First-principles data

crystal & symmetry & case & theory & remark & result & lab value \\
\hline
hexagonal InKO$_2$ & P6$_3$/mmc, #194 & - & DFT-r2SCAN & doubtful: two programs disagree under PBEsol & lattice thermal conductivity along the c axis at 300 K 5.761 W/(m K) & - \\
tetragonal InBiO$_2$S & P4mm, #99 & - & DFT-PBEsol & - & theoretical smallest direct gap 2.277 eV & - \\
InAlGa2P4 & Amm2 & - & r2SCAN+D4 & - & formation energy -0.51 eV per atom & - \\
GeC & Iba2 & - & DFT (LDA) & - & theoretical band gap 0.26 eV & - \\
tetragonal AuLa$_2$Sr & P4mm, #99 & - & HSE03 & - & theoretical band gap 0.00 eV & - \\
orthorhombic MoNbTi$_2$N$_2$ & Imm2, #44 & - & DFT-PBEsol & - & formation energy -1.06 eV per atom & - \\
ScNiC2 & Amm2 & - & DFT-r2SCAN & without LO-TO splitting & highest zone-center phonon frequency 1394 cm⁻¹ & - \\
monoclinic TiSe$_2$ & P2$_1$/m, #11 & - & AM05 & - & density of states within about 0.4 eV of the Fermi level 0.342 states/eV per atom & - \\
hexagonal PtCaAs & P$\bar{6}$m2, #187 & - & DFT-r2SCAN & - & resistivity times mean free path, ρλ (along c) 24.78 10⁻¹⁶ Ω m² & - \\
rhombohedral NiCoYLaSe$_6$ & R3, #146 & - & PET-OMat-S (machine-learned potential) & - & transverse speed of sound in a polycrystal 1.875 km/s; elastic Debye temperature 228.6 K & - \\
monoclinic Ag$_2$Na$_2$Br$_3$I & C2, #5 & - & DFT-r2SCAN & - & mean distance from Ag to its 4 nearest neighbours 2.748 Å; mean distance from Na to its 4 nearest neighbours 2.887 Å & - \\
monoclinic CdZnSr$_2$O$_2$S$_2$ & Cm, #8 & - & DFT-PBEsol & - & bulk modulus 64 GPa & - \\
tetragonal AuLa$_2$Ba & P4mm, #99 & - & WC & - & formation energy -0.33 eV per atom & - \\
rhombohedral AlCdAsSe & R3m, #160 & - & DFT-r2SCAN & - & formation energy -0.68 eV per atom & - \\
orthorhombic Pt$_2$MnMg & Cmmm, #65 & - & DFT-PBEsol & doubtful: it relaxed to a cell whose proportions differ from the given one's by over 8% & volume 14.9 Å³ per atom & - \\
tetragonal ordered Ta$_{0.5}$Nb$_{0.5}$Pd & P4/mmm, #123 & - & rMS-RPBEl & - & theoretical band gap 0.00 eV & - \\
tetragonal InScY$_2$N$_4$ & P4mm, #99 & -2% equibiaxial strain in (001) & SCAN & - & volume 13.1 Å³ per atom & - \\
tetragonal ZrCaSb & P4/nmm, #129 & - & PET-OMat-S (machine-learned potential) & - & formation energy -0.76 eV per atom & - \\
KGaS2 & C2/c & - & DFT-r2SCAN & - & formation energy -1.21 eV per atom & - \\
ideal beta-cristobalite GeO2 & Fd-3m & - & GW (G0W0 from r2SCAN) & - & theoretical band gap 6.71 eV & GeO2 (amorphous): optical gap 5.63 eV \\
tetragonal Si$_{13}$C & I$\bar{4}$m2, #119 & in the unit cell of Ge$_{13}$C & DFT-r2SCAN & - & mean distance to the nearest neighbour 2.381 Å; mean distance from the Si site to its 4 nearest neighbours 2.409 Å & - \\
trigonal ordered Sc$_{0.5}$In$_{0.5}$N & P3m1, #156 & -3% [1$\bar{1}$00] uniaxial strain & rSCAN & - & theoretical band gap 1.69 eV & - \\
tetragonal Ga$_2$S$_2$Te & I4$_1$md, #109 & - & PET-OMAD-S (machine-learned potential) & - & bulk modulus 28 GPa & - \\
cubic LuBa$_2$PO$_6$ & Fm$\bar{3}$m, #225 & - & DFT-PBEsol & - & volume 12.4 Å³ per atom & - \\
α-Sn & - & +1.6% [001] uniaxial strain & WC & - & density of states within about 0.2 eV of the Fermi level 0.085 states/eV per atom & - \\
monoclinic TlLi$_5$O$_4$ & P2/m, #10 & - & evGW0@r2SCAN & - & theoretical band gap 4.01 eV & - \\
LaCuAl6 & P4/mmm & - & DFT-PBEsol & - & density of states within about 0.2 eV of the Fermi level 0.302 states/eV per atom & - \\
tetragonal Bi$_3$Cd$_2$Mg$_2$Cs & P4mm, #99 & - & DFT-r2SCAN & doubtful: the gap is so narrow that the bands may be inverted & mean electron effective mass 0.17 electron masses & - \\
orthorhombic NiZr$_3$O & Cmcm, #63 & - & DFT-r2SCAN & without LO-TO splitting & highest zone-center phonon frequency 418 cm⁻¹ & - \\
monoclinic Bi$_2$ScYO$_8$ & P2, #3 & - & DFT-r2SCAN & - & mean electron effective mass 0.41 electron masses & - \\
LaZnGa2 & R-3m & - & DFT-PBEsol & - & formation energy -0.50 eV per atom & - \\
rhombohedral TaLi$_7$O$_6$ & R3, #146 & under biaxial strain of +2.4% in the (0001) plane, other dimensions fixed & DFT-r2SCAN & without LO-TO splitting & highest zone-center phonon frequency 728 cm⁻¹ & - \\